Computed values

Crystal & Case & Functional & Remark & Quadrupolar coupling C_Q(²H) [MHz] & Electric field gradient asymmetry parameter \\
\hline
InGaZnO₄ with an amorphous structure & H atom (of a hydroxyl; nearest O at 1.007 and 1.57 Å; its O has Zn at 1.99 Å (which has 4 O), Zn at 2.04 Å (6 O), In at 2.15 Å (6 O)) at interstitial H (charge +1; as a hydroxyl; nearest metals Zn at 2.3 Å, Zn at 2.3 Å, Zn at 2.6 Å, Zn at 2.6 Å and In at 2.8 Å) & r2SCAN & such values missed their lab check, which had only other elements; a learned potential made the glass & 0.176 & 0.03 \\